First-principles data

1. cubic yttrium(III) oxide, Hf(Y)-Hf(Y), charge 0, on the Y site with 6 O at 2.25 to 2.33 Å, atom: Hf with 5 O at 2.06 to 2.34 Å, part of the defect: HSE06 ΔSCF on r²SCAN geometries (remark: such values missed their lab check, which had only other elements; the frozen core may make Hf's shifts 10 to 20% too large) Hf 4f core-level binding energy shift relative to substitutional Hf on the Y site in charge state +1 -1.66 eV
2. amorphous HfO2 on amorphous SiO2, Hf atom (bonded to 6 O at 1.98 to 2.20 Å; 3.7 Å from the defect's centre; 3.5 Å into the amorphous HfO2 from the interface) at interstitial H (charge +1; 4.0 Å into the amorphous HfO2 from the interface) in a stack: HSE06 ΔSCF (remark: atoms' shifts narrowly missed their lab check; one small model of the interface; includes a wider rearrangement of the stack; the frozen core made Hf's shifts 21% too large in test molecules) Hf 4f core-level shift relative to the same atom in the defect-free structure 0.15 eV
3. orthorhombic Hf0.5Zr0.5O2 thin film between (111)-oriented TiN electrodes, with 5.6 additional oxygen atoms per square nanometer, Hf atom (bonded to 5 O at 2.03 to 2.17 Å and 1 F at 2.15 Å; bonded to the added F; 3.0 Å into the orthorhombic Hf0.5Zr0.5O2 from the electrode's outer plane that the polarization points towards) at interstitial F (2.4 Å into the orthorhombic Hf0.5Zr0.5O2 from the electrode's outer plane that the polarization points towards) in a stack: r²SCAN ΔSCF (remark: atoms' shifts narrowly missed their lab check; one small model of the interface; the oxide has a head-to-head domain wall; without the defect, a final state screened by an electron from the metal, up to 1 eV under the poorly screened one; a final state screened by an electron from the metal, up to 1 eV under the poorly screened one; the frozen core made Hf's shifts 21% too large in test molecules) Hf 4f core-level shift relative to the same atom in the defect-free structure 0.01 eV
4. amorphous HfO2 on an amorphous InGa3Zn2O8 substrate, Hf atom (bonded to 6 O at 1.98 to 2.37 Å; 5.6 Å from the defect's centre; 1.3 Å into the amorphous HfO2 from the interface) at an O vacancy with added H (charge +3; 4.2 Å into the amorphous InGa3Zn2O8 from the interface) in a stack: HSE06 ΔSCF (remark: atoms' shifts narrowly missed their lab check; one small model of the interface; includes a wider rearrangement of the stack; atoms move off their sites; the passivant doesn't stay bonded at the defect; the frozen core made Hf's shifts 21% too large in test molecules) Hf 4f core-level shift relative to the same atom in the defect-free structure 0.45 eV
5. HfO2/N-incorporated SiO2 on (001) silicon, Hf atom (bonded to 5 O at 1.94 to 2.21 Å; 3.8 Å into the amorphous HfO2 from the SiO2/HfO2 interface nearest the channel's upper face) in a stack: HSE06 ΔSCF (remark: atoms' shifts narrowly missed their lab check; one small model of the interface; a final state kept from drawing electrons into an empty level; the frozen core made Hf's shifts 21% too large in test molecules) Hf 4f BE shift (reference: mean peak position inside the amorphous HfO2 film) -0.30 eV
6. amorphous HfO2 on an amorphous InGaZnO4 substrate, Hf atom (bonded to 7 O at 1.93 to 2.40 Å; bonded to the added O; 3.9 Å into the amorphous HfO2 from the interface) at interstitial O (charge +1; spin moment 1 μB; 4.2 Å into the amorphous HfO2 from the interface) in a stack: HSE06 ΔSCF (remark: atoms' shifts narrowly missed their lab check; one small model of the interface; the mean of any spin-split line; includes a wider rearrangement of the stack; atoms move off their sites; the frozen core made Hf's shifts 21% too large in test molecules) Hf 4f core-level shift relative to the same atom in the defect-free structure -0.26 eV
7. HfO2/SiO2 on Si0.75Ge0.25(001) strained to Si, Hf atom (bonded to 6 O at 1.97 to 2.20 Å; 4.9 Å into the amorphous HfO2 from the SiO2/HfO2 interface nearest the channel's upper face) in a stack: r²SCAN ΔSCF on HSE06 geometries (remark: atoms' shifts narrowly missed their lab check; one small model of the interface; the alloy is an ordered stand-in; a final state kept from drawing electrons into an empty level; the frozen core made Hf's shifts 21% too large in test molecules) Hf 4f BE shift (reference: mean peak position inside the amorphous HfO2 film) 0.05 eV
8. hafnium zirconate (HfZrO4) [#7], N(O)-La(Zr), polar orthorhombic phase, Hf and Zr in alternate (001) planes, charge 0, on the O site with 2 Zr at 2.04 to 2.16 Å and 1 Hf at 2.13 Å, atom: Hf with 6 O at 2.00 to 2.25 Å and 1 N at 2.14 Å, 2.1 Å from the defect: PBEsol ΔSCF on r²SCAN geometries (remark: such values missed their lab check, which had only other elements; the frozen core may make Hf's shifts 10 to 20% too large) Hf 4f core-level shift relative to the perfect crystal -0.23 eV
9. 1L WSe2 covered by amorphous HfO2, Hf atom (bonded to 5 O at 1.96 to 2.16 Å; 2.2 Å from the defect's centre; 2.1 Å into the amorphous HfO2 from the interface) at an O vacancy (charge +2; 4.2 Å into the amorphous HfO2 from the interface) in a stack: r²SCAN ΔSCF on HSE06+D3(BJ) geometries (remark: atoms' shifts narrowly missed their lab check; one small model of the interface; atoms move off their sites; the frozen core made Hf's shifts 21% too large in test molecules) Hf 4f core-level shift relative to the same atom in the defect-free structure 0.61 eV
10. amorphous HfO2 on amorphous In2O3, Hf atom (bonded to 6 O at 2.03 to 2.36 Å; 3.1 Å from the defect's centre; 0.5 Å into the amorphous HfO2 from the interface) at an O vacancy with added N (charge +4; spin moment 1 μB; 0.3 Å into the amorphous In2O3 from the interface) in a stack: r²SCAN ΔSCF on HSE06 geometries (remark: atoms' shifts narrowly missed their lab check; one small model of the interface; the mean of any spin-split line; includes a wider rearrangement of the stack; atoms move off their sites; the frozen core made Hf's shifts 21% too large in test molecules) Hf 4f binding energy shift relative to the average inside the defect-free amorphous HfO2 0.55 eV
11. o-Hf0.5Zr0.5O2(100) on a-SiO2, Hf atom (bonded to 6 O at 1.95 to 2.32 Å; 2.7 Å from the defect's centre; 1.3 Å into the orthorhombic Hf0.5Zr0.5O2 from the interface) at an O vacancy (charge +2; 3.0 Å into the orthorhombic Hf0.5Zr0.5O2 from the interface) in a stack: PBEsol ΔSCF on HSE06 geometries (remark: atoms' shifts narrowly missed their lab check; one small model of the interface; the alloy is an ordered stand-in; the frozen core made Hf's shifts 21% too large in test molecules) Hf 4f core-level shift vs. the average line in pristine orthorhombic Hf0.5Zr0.5O2 0.16 eV, ΔEIS(Hf 4f) relative to the mean line in defect-free o-Hf0.5Zr0.5O2 -0.01 eV, final-state term of ΔEB(Hf 4f) relative to the mean EB inside defect-free orthorhombic Hf0.5Zr0.5O2 0.17 eV
12. amorphous HfO2 on monolayer WS2, Hf atom (bonded to 5 O at 1.99 to 2.18 Å and 1 Hf at 3.56 Å; 2.0 Å from the defect's centre; 5.1 Å into the amorphous HfO2 from the interface) at an O vacancy (charge +1; spin moment 1 μB; 3.2 Å into the amorphous HfO2 from the interface) in a stack: HSE06 ΔSCF on HSE06+D3(BJ) geometries (remark: atoms' shifts narrowly missed their lab check; one small model of the interface; the mean of any spin-split line; the frozen core made Hf's shifts 21% too large in test molecules) Hf 4f core-level shift relative to the same atom in the defect-free structure 0.18 eV
13. m-HfO2(010) clad between Pt(111) electrode layers, Hf atom (bonded to 6 O at 2.01 to 2.23 Å and 1 Pt at 3.43 Å; 2.2 Å from the defect's centre; 2.6 Å into the monoclinic HfO2(010) from the electrode's outer plane) at an O vacancy (4.1 Å into the monoclinic HfO2(010) from the electrode's outer plane) in a stack: LAK ΔSCF on r²SCAN geometries (remark: atoms' shifts narrowly missed their lab check; one small model of the interface; atoms move off their sites; the defect has rebonded away from its first site; the shift's zero is unsure by a few tenths of an eV; the frozen core made Hf's shifts 21% too large in test molecules) Hf 4f core-level binding-energy shift ΔEB from the mean peak position 3 to 5.5 Å from the metal in monoclinic HfO2(010) with the defect absent -0.25 eV
14. monoclinic hafnium dioxide [#14], S(O)-Al(Hf), charge -1, on the O site with 4 Hf at 2.14 to 2.25 Å, atom: Hf with 6 O at 2.02 to 2.25 Å and 1 S at 2.48 Å, 2.5 Å from the defect: HSE06 ΔSCF on r²SCAN geometries (remark: such values missed their lab check, which had only other elements; the frozen core may make Hf's shifts 10 to 20% too large) Hf 4f core-level shift relative to the perfect crystal -0.63 eV
15. HfO2 layer on the (001) surface of silicon, Hf atom (bonded to 5 O at 1.96 to 2.15 Å; 3.7 Å from the defect's centre; 2.3 Å into the amorphous HfO2 from the interface) at a Si vacancy (charge 0; 0.4 Å into the Si from the interface) in a stack: PBEsol ΔSCF on HSE06 geometries (remark: atoms' shifts narrowly missed their lab check; one small model of the interface; the frozen core made Hf's shifts 21% too large in test molecules) Hf 4f core-level shift relative to the same atom in the defect-free structure 0.27 eV, Hf 4f initial-state shift referenced to the same atom without the defect 0.41 eV, final-state contribution to the Hf 4f core-level shift relative to the same atom without the defect -0.14 eV
16. W(110)/m-HfO2(010)/W(110) (+5.6 O/nm²), Hf atom (bonded to 6 O at 2.03 to 2.17 Å; 2.0 Å from the defect's centre; 2.8 Å into the monoclinic HfO2(010) from the electrode's outer plane) at an O vacancy (1.8 Å into the monoclinic HfO2(010) from the electrode's outer plane) in a stack: PBEsol ΔSCF on r²SCAN geometries (remark: atoms' shifts narrowly missed their lab check; one small model of the interface; without the defect, a final state screened by an electron from the metal, up to 1 eV under the poorly screened one; a final state screened by an electron from the metal, up to 1 eV under the poorly screened one; the frozen core made Hf's shifts 21% too large in test molecules) Hf 4f core-level shift relative to the same atom in the defect-free structure -0.70 eV, Hf 4f initial-state shift referenced to the same atom without the defect -0.33 eV, final-state contribution to the Hf 4f core-level shift relative to the same atom without the defect -0.37 eV
17. 1L MoS2 covered by amorphous HfO2, Hf atom (bonded to 6 O at 1.95 to 2.69 Å; 2.5 Å from the defect's centre; 2.5 Å into the amorphous HfO2 from the interface) at an O vacancy (charge +2; 1.1 Å into the amorphous HfO2 from the interface) in a stack: PBEsol ΔSCF on HSE06+D3(BJ) geometries (remark: atoms' shifts narrowly missed their lab check; one small model of the interface; the defect has rebonded away from its first site; the frozen core made Hf's shifts 21% too large in test molecules) Hf 4f binding energy shift relative to the average inside the defect-free amorphous HfO2 0.00 eV, initial-state Hf 4f CLS vs. the mean line of the defect-free a-HfO2 interior 0.03 eV, Hf 4f binding energy shift arising from final-state effects, relative to the average line inside the amorphous HfO2 in the absence of the defect -0.03 eV
18. amorphous HfO2 on an amorphous InGaZn4O7 substrate, Hf atom (bonded to 6 O at 2.01 to 2.24 Å; 2.5 Å from the defect's centre; 4.3 Å into the amorphous HfO2 from the interface) at an O vacancy (charge +2; 3.1 Å into the amorphous HfO2 from the interface) in a stack: HSE06 ΔSCF (remark: atoms' shifts narrowly missed their lab check; one small model of the interface; includes a wider rearrangement of the stack; the frozen core made Hf's shifts 21% too large in test molecules) Hf 4f core-level shift relative to the same atom in the defect-free structure -0.08 eV
19. amorphous HfO2 on amorphous Al2O3, Hf atom (bonded to 1 H at 1.90 Å and 7 O at 2.00 to 2.73 Å; bonded to the added H; 1.1 Å into the amorphous HfO2 from the interface) at interstitial H (charge -1; 0.2 Å into the amorphous HfO2 from the interface) in a stack: HSE06 ΔSCF (remark: atoms' shifts narrowly missed their lab check; one small model of the interface; includes a wider rearrangement of the stack; the frozen core made Hf's shifts 21% too large in test molecules) Hf 4f binding energy shift relative to the average inside the defect-free amorphous HfO2 -0.20 eV
20. amorphous HfO2 on an amorphous In3GaZn2O8 substrate, Hf atom (bonded to 7 O at 2.05 to 2.63 Å; 3.5 Å from the defect's centre; 2.4 Å into the amorphous HfO2 from the interface) at an O vacancy (charge +2; 0.4 Å into the amorphous HfO2 from the interface) in a stack: HSE06 ΔSCF (remark: atoms' shifts narrowly missed their lab check; one small model of the interface; includes a wider rearrangement of the stack; atoms move off their sites; the frozen core made Hf's shifts 21% too large in test molecules) Hf 4f core-level shift relative to the same atom in the defect-free structure 0.48 eV
21. hexagonal lanthanum(III) oxide [#164], Hf(La)-Hf(La), charge 0, on the O site with 4 La at 2.37 to 2.45 Å, atom: Hf with 5 O at 2.06 to 2.13 Å, part of the defect: r²SCAN ΔSCF (remark: such values missed their lab check, which had only other elements; the frozen core may make Hf's shifts 10 to 20% too large) Hf 4f core-level binding energy shift relative to substitutional Hf on the La site in charge state +1 -1.13 eV, initial-state Hf 4f binding-energy shift with respect to the Hf_La defect with charge +1 -0.56 eV, final-state relaxation contribution to the Hf 4f BE shift (reference: Hf on the La sublattice at charge +1) -0.57 eV